Oxygen vacancy hopping in orthorhombic calcium zirconate (space group Pnma) (ion charge: -2, path: the easiest) was studied in HSE06 on a learned potential's paths, where its migration barrier equals 0.52 eV.
Within RPA+ on HSE06's orbitals, O migration by the interstitial mechanism in AlAs (zinc-blende, charge 0) (remark: The program warned of excitonic_instability at the lowest form or on the highest hop, so an electronic state may not be the lowest) is found to have a migration barrier (in all three dimensions) of 1.51 eV.
Within CCSD(T) embedded in RPA+, Na migration by the interstitial mechanism in BeO (wurtzite, charge +1) (remark: this method missed its lab check) is found to have a migration barrier (within the (0 0 1) plane) of 0.66 eV.
Within HSE06 on a learned potential's paths, silver diffusing interstitially in silver copper sulfide (space group Pnma) (ion charge: 1, path: the easiest) is found to have a migration barrier of 0.03 eV.